## cyclo[CH2CH2CHCHCH] adsorbed on Ni/Si-terminated NiSi(111)
RPBE//rev-vdW-DF2 results
remark: the same calculation in rev-vdW-DF2 missed its lab check
formation energy relative to CH4(g) and H2(g): 4.75 eV

## low quartz (SiO2), Hf-H pair (Hf_Si–H_i), charge 0, spin 1/2, about C1 symmetry, nucleus: Hf with 4 O at 1.91 to 1.93 Å and 1 H at 2.34 Å, part of the defect, 2.34 Å from the atom with the most spin
HSE06 results
remark: this charge is never the stable one; the isotropic part lacks core polarization
Hf-177 isotropic HFCC: -0.90 MHz
¹⁷⁷Hf anisotropic hyperfine parameter b (A∥ = a + 2b): 4.21 MHz

## ordered In0.125Al0.875N [Cm], Ru atom occupying an In lattice site (Ru_In), ordered alloy
G₀W₀@r2SCAN + r2SCAN relaxation energies results
remark: less sure for a partly filled d or f shell; the host's gap may be too narrow; not converged with the cell's size; not checked against measurements
(+2/+1) level relative to the valence band maximum: 1.24 eV
(+1/0) level relative to the valence band maximum: 3.13 eV

## amorphous indium gallium oxide with an atomic In:Ga ratio of 1:2, O atom (bonded to 2 In and 2 Ga; 3.21 Å from the defect) at interstitial H (charge -1; as a hydroxyl; nearest metals Ga at 2.3 Å, Ga at 2.5 Å, In at 2.7 Å, Ga at 2.9 Å and In at 3.1 Å)
r²SCAN results
remark: not checked against measurements; a learned potential made the glass; metals trap two of the electrons, and in HSE06 such forms are almost never as stable as charge +1; without the cell's charged background, about 0.2 eV higher per unit of positive charge; with the core hole its sign may differ
initial-state O 1s core-level binding energy shift relative to the O average in the defect-free film: 0.16 eV
change in the atom's initial-state O 1s binding energy on introducing the defect: 0.20 eV

## amorphous indium zinc oxide with an atomic In:Zn ratio of 1:1, O atom (bonded to 4 In; 3.24 Å from the defect) at interstitial H (charge +1; as a hydroxyl; nearest metals Zn at 2.5 Å, Zn at 2.5 Å, In at 2.8 Å, In at 2.9 Å and In at 3.1 Å)
LAK on r2SCAN geometries results
remark: such values missed their lab check; a learned potential made the glass
¹⁷O quadrupole coupling C_Q (eQV_zz/h): -1.56 MHz

## Al1 Mo3 [Pm-3n], off-center C on the Mo site
RPBE results
remark: not checked against measurements
formation energy relative to the most stable C site in the extreme Mo-rich limit, where a native defect has zero formation energy: 1.79 eV
formation energy relative to the most stable C site in the extreme Al-rich limit, where a native defect has zero formation energy: 1.17 eV
formation energy above that of the most favorable C site, for chemical potentials at the middle of their allowed range: 1.48 eV

## one Mn atom on free-standing monolayer 1H-WSe2 with two Se vacancies, one in each face and as close as they can be
r2SCAN+rVV10 results
remark: not checked against measurements; assumes that the spin changes freely
through-sheet diffusion barrier from where the atom lands: 2.77 eV

## polar orthorhombic (Pca21) HfO2 with Y on 6.25% of the cation sites, Si on 3.12% of the cation sites and compensating vacancies on 1.56% of the O sites, stress-free, one quasi-random Hf29Y2SiO63 cell
LDA results
remark: not checked against measurements
Hill average of the bulk modulus, K_H: 216 GPa
G_VRH: 99 GPa

## gaseous SiF3I, name: trifluoroiodosilane
ωB97M-V without VV10//ωB97X-D3(BJ) results
remark: not checked against measurements
mean static electronic polarizability volume α′: 8.18 Å3

## a free-standing (001) film of 6 cation layers cut from tetragonal (P42/nmc) ZrO2, indexed on a 3.6 × 3.6 × 5.2 Å cell, with 1 HF taken up on each face per 26 Å² cell
r2SCAN+rVV10 results
remark: not checked against measurements
parent-crystal ΔE vs. bulk monoclinic (P21/c): 60.9 meV per cation

## TiAl3 [I4/mmm], interstitial N, under 1 bar of N2, if no compound forms
r2SCAN+rVV10 on rescaled r2SCAN geometries results
remark: not checked against measurements; beyond the dilute limit, so only a formal value
log10 of the nitrogen solubility (atoms per host atom) at 100 °C: 9.3
log10 of the nitrogen solubility (atoms per host atom) at 400 °C: 3.1
log10 of the nitrogen solubility (atoms per host atom) at 800 °C: 0.3

## NiAl(110) (clean surface), surface Ni atom (bonded to H, 6 Al and 3 Ni, and to Se of the adsorbate; 0.1 Å below the adsorbate-free surface's top heavy atom; one of 2 alike) beside reacted H2Se (split into Se (on Al and Ni) and 2 × H (on Ni)), at a coverage of 1.08/nm²
r2SCAN ΔSCF on r2SCAN+rVV10 geometries results
remark: its lab check passed, but had no case like this; other products may be lower
E_B(Ni 2p3/2) (E_F = 0, calibrated to one experimental line): 852.76 eV
XPS chemical shift of Ni 2p3/2 from the substrate component: -0.11 eV
initial-state contribution to the substrate-referenced nickel 2p3/2 binding-energy shift: -0.16 eV
relaxation contribution to the Ni 2p3/2 chemical shift with respect to the substrate peak: 0.05 eV

## CuAu-ordered Ga0.5Al0.5As, Rh atom occupying a Ga lattice site (Rh_Ga), ordered alloy
DD-RSH-CAM results
remark: a charge may not be stable
most positive thermodynamically stable charge state: 2 e
lowest value of q among the stable charge states: -2 e

## WS2 monolayer on a polar CuBiP2S6 monolayer, cells: 2×2 on 1×1, strained to fit: polar layer, polar-layer dipole: from away (initial) to toward WS2 (final)
r2SCAN+rVV10 results
remark: not checked against measurements
energy difference per unit area (final minus initial): -1.36 meV Å⁻²
change in the electrostatic potential step ΔV (vacuum above minus vacuum below): 0.558 V
variation of the average electric potential at the WS2 atomic positions, measured from the corresponding polar-layer average: 0.282 V

## CO on the fluorinated (001) surface of monoclinic HfO2 carrying 7.6 bridging F atoms per nm², adsorbed without dissociation, 0.95/nm²
r2SCAN+rVV10 results
remark: one of several forms of this termination; the surface is metastable, as it has a lower form
energy cost of deforming the surface to its adsorbed geometry: 0.08 eV
adsorbate preparation energy: 0.00 eV
interaction energy of adsorbate and substrate frozen in their adsorbed geometries: -0.71 eV
nonlocal dispersion contribution to the adsorption energy: -0.14 eV
ΔZPE_ads: 0.06 eV
largest harmonic wavenumber of the adsorbed species: 2245 cm-1

## OH⁻ + P DEA channel of gaseous P(OH)
B2GP-PLYP-D3(BJ)//ωB97X-D3(BJ) results
remark: not checked against measurements
0 K thermochemical limit for the reaction: 1.96 eV